With PET-OMat-S (machine-learned potential), we obtain for Al2NP in No. 156 (under biaxial strain of -2.4% in the (0001) plane) a cell volume per atom of 14.7 Å3/atom.
With PBE+D3(BJ), we obtain for Zn10SSe8Te in No. 8 (under biaxial strain of -3% in the (001) plane) a cell volume per atom of 22.1 Å3/atom.
With MACE-MPA-0 (machine-learned potential), we obtain for GaAlO3 in R3c a cell volume per atom of 9.3 Å3/atom.
With PBE, we obtain for intermetallic Ni4AgCuSn2 in No. 166 (+1.6% [1-100] uniaxial strain) a cell volume per atom of 14.2 Å3/atom.